[r2SCAN+U] monoclinic magnesium nickel manganese oxide Mg3Ni3MnO8 [C2/m, monoclinic]: volume = 9.7 Å³/atom
[r2SCAN+rVV10] ZrIrSi [Pnma]: volume = 15.9 Å³/atom
[r2SCAN+rVV10] orthorhombic barium thallium iodide Ba5Tl2I2 [Cmce, orthorhombic]: volume = 43.4 Å³/atom
[r2SCAN+rVV10] cubic magnesium mercury iron selenide Mg3Hg12FeSe16 [I-43m, cubic]: volume = 28.0 Å³/atom
[r²SCAN] RbBiTe2 [R-3m]: volume = 39.2 Å³/atom
[r²SCAN] monoclinic Co6Al19 intermetallic [C2/m, monoclinic]: volume = 14.2 Å³/atom
[r2SCAN+rVV10] tetragonal barium hafnium selenide Ba3Hf2Se7 [I4/mmm, tetragonal]: volume = 29.6 Å³/atom
[HSE06] triclinic TiNbSbO6 [P-1, triclinic]: volume = 12.3 Å³/atom